First-principles data

Co2 Mo1 Si3 [R3m, #160], (11-20) slab, 9.5 Å thick layer
functional: MACE-MPA-0 (machine-learned potential)
surface energy γ: 1.84 J/m^2

C6 Hf2 Ta3 V1 [C2/m, #12], (100) slab, 4.7 Å thick layer
functional: r2SCAN+SOC
remark: doubtful: it includes the strain energy of another functional's geometry
surface energy γ: 3.74 J/m^2

CsTlF2 [C2/m], (001) surface, 10.8 Å film
functional: DFT-PBEsol
surface energy γ: 0.17 J/m^2

Ir1 V3 [Fm-3m, #225], (110) slab, 4.2 Å thick layer
functional: DFT-PBEsol
surface energy γ: 2.89 J/m^2

BaIr2Sn2 [I4/mmm], (100) surface, 8.9 Å film
functional: optB88-vdW
remark: doubtful: it includes the strain energy of another functional's geometry
surface energy γ: 1.07 J/m^2

Ge3 La1 Ni1 [I4mm, #107], (100) slab, 8.7 Å thick layer
functional: DFT-PBEsol
surface energy γ: 0.98 J/m^2

La2CoAlO6 [R-3], (11-20) surface, 5.4 Å film
functional: PBEsol+SOC
remark: doubtful: it includes the strain energy of another functional's geometry
surface energy γ: 1.34 J/m^2

Cu3 Ga6 La2 [P-62m, #189], (10-10) slab, 13.1 Å thick layer
functional: DFT-HSE06
remark: doubtful: it includes the strain energy of another functional's geometry
surface energy γ: 1.13 J/m^2

GaAlPAs [P3m1], (11-20) surface, 3.9 Å film
functional: DFT-PBEsol
surface energy γ: 0.66 J/m^2

Pd4Au4Ag [I4/mmm], (100) surface, 8.4 Å film
functional: PET-MAD-S 1.6 (machine-learned potential)
surface energy γ: 1.45 J/m^2

Al2S3 (aluminium sulfide) [C2/m, #12], (100) slab, 7.4 Å thick layer
functional: DFT-HSE06
surface energy γ: 0.14 J/m^2

PtTe [P42/mmc], (101) surface, 6.8 Å film
functional: DFT-r2SCAN
surface energy γ: 0.53 J/m^2

Sc2Zn2O5 [P-3m1], (10-10) surface, 8.3 Å film
functional: DFT-HSE06
surface energy γ: 1.18 J/m^2

Ir1 Y8 Zn2 [C2/m, #12], (100) slab, 8.4 Å thick layer
functional: DFT-HSE06
remark: doubtful: it includes the strain energy of another functional's geometry
surface energy γ: 1.23 J/m^2

MgAg2SiSSe3 [Cm], (010) surface, 4.1 Å film
functional: r2SCAN+SOC
remark: doubtful: it includes the strain energy of another functional's geometry
surface energy γ: 0.41 J/m^2

Hf1 N4 Nb2 Zr1 [P3m1, #156], (11-20) slab, 6.1 Å thick layer
functional: DFT-HSE06
remark: doubtful: it includes the strain energy of another functional's geometry
surface energy γ: 2.53 J/m^2

Au1 Br5 La4 [C2/m, #12], (010) slab, 6.1 Å thick layer
functional: HSEsol
remark: doubtful: it includes the strain energy of another functional's geometry
surface energy γ: 0.55 J/m^2

Cl4 Sr1 [P-1, #2], (100) slab, 15.3 Å thick layer
functional: DFT-r2SCAN
surface energy γ: 0.19 J/m^2

Fe4Co3 [R-3m], (0001) surface, 5.7 Å film
functional: MEAM (force field)
surface energy γ: 2.59 J/m^2

Cr3Pd2 [I4/mmm], (110) surface, 3.9 Å film
functional: MACE-MPA-0 (machine-learned potential)
surface energy γ: 1.61 J/m^2

Cu2 Sc2 Sn1 [Cmmm, #65], (110) slab, 15.8 Å thick layer
functional: r2SCAN+SOC
surface energy γ: 1.56 J/m^2

Co2 Mn1 [Cmcm, #63], (010) slab, 19.0 Å thick layer
functional: DFT-r2SCAN
remark: doubtful: it includes the strain energy of another functional's geometry
surface energy γ: 1.73 J/m^2

CrMn2Si [Fm-3m], (110) surface, 3.9 Å film
functional: SevenNet-l3i5 (machine-learned potential)
surface energy γ: 2.50 J/m^2

Ir4 Ni1 W5 [P4/mmm, #123], (110) slab, 5.8 Å thick layer
functional: DFT-HSE06
remark: doubtful: it includes the strain energy of another functional's geometry
surface energy γ: 3.77 J/m^2